- Mn1 Ni1 in R-3m, #166: r2SCAN meta-GGA density of states within about 0.2 eV of the Fermi energy 1.201 states/eV per atom, average Fermi velocity 2.145 10⁵ m/s, spin polarisation near the Fermi level -50.22 %, maximum local spin moment 3.419 μB
- Au2 La1 Zn2 in I4/mmm, #139, +1.5% uniaxial deformation along [001]: r2SCAN+SOC density of states within about 0.2 eV of the Fermi energy 0.561 states/eV per atom
- Heusler TaCo2Ga, biaxially strained by -2.4% in the (001) plane: WC density of states within about 0.2 eV of the Fermi energy 0.551 states/eV per atom, average Fermi velocity 2.645 10⁵ m/s, spin polarisation near the Fermi level 5.47 %, maximum local spin moment 0.900 μB
- Ni1 Pt1 Si1 in P3m1, #156, +3.6% uniaxial deformation along [1-100]: N12 (remark: doubtful: it relaxed to a cell whose proportions differ from the given one's by over 8%) density of states within about 0.2 eV of the Fermi energy 0.464 states/eV per atom, energy relative to the unstrained structure 4.555 meV atom⁻¹, longitudinal stress in uniaxial tension (+) or compression (−) 2.937 GPa
- C1 Mo1 N1 Nb1 in R3m, #160: DFT (PBEsol) density of states within about 0.2 eV of the Fermi energy 0.393 states/eV per atom, average Fermi velocity 5.226 10⁵ m/s
- Ba2 Nb1 O6 Sn1 in Fm-3m, #225, fixed Ba2SnBiO6 cell: HSE06 hybrid DFT density of states within about 0.2 eV of the Fermi energy 0.154 states/eV per atom
- Ga1 Ru2 Ti3 in P4/mmm, #123, fixed Ti3Fe2Ga cell: MS-B86bl density of states within about 0.2 eV of the Fermi energy 0.400 states/eV per atom
- Nb1 Pt2 Zn1 in P4/mmm, #123: r2SCAN meta-GGA density of states within about 0.2 eV of the Fermi energy 0.697 states/eV per atom, average Fermi velocity 3.629 10⁵ m/s
- Cd1 Cu2 Se5 Zn2 in R3m, #160: HSE06 hybrid DFT density of states within about 0.2 eV of the Fermi energy 0.403 states/eV per atom
- Ag1 Cu2 Rh1 in Pmm2, #25: DFT (PBEsol) density of states within about 0.2 eV of the Fermi energy 0.788 states/eV per atom, average Fermi velocity 3.376 10⁵ m/s, modulus of rigidity (Hill average) 49.50 GPa, Young's modulus (Voigt–Reuss–Hill average) 135.7 GPa, direction-averaged Drude plasma frequency 5.255 eV, bulk resistivity × MFP, directional mean 8.369 10⁻¹⁶ Ω m²
- Cr1 Mn3 Mo2 in R-3m, #166: vdW-DF-cx density of states within about 0.2 eV of the Fermi energy 1.492 states/eV per atom
- P1 Sn1 in R-3m, #166: DFT-LDA density of states within about 0.2 eV of the Fermi energy 0.094 states/eV per atom
- MoRh6Ga in P4/mmm: HSE06 hybrid DFT density of states within about 0.2 eV of the Fermi energy 0.407 states/eV per atom
- VNbWC3 in I4mm, +1.5% uniaxial strain along [100]: r2SCAN meta-GGA density of states within about 0.2 eV of the Fermi energy 0.461 states/eV per atom, energy relative to the unstrained structure 3.387 meV atom⁻¹, longitudinal stress in uniaxial tension (+) or compression (−) 6.959 GPa
- HfPdNiGa in F-43m: HLE17 density of states within about 0.2 eV of the Fermi energy 0.678 states/eV per atom, average Fermi velocity 3.783 10⁵ m/s
- Pb1 Si1 Sn2 in I-42d, #122, +2% uniaxial deformation along [110]: OFR2 density of states within about 0.2 eV of the Fermi energy 0.071 states/eV per atom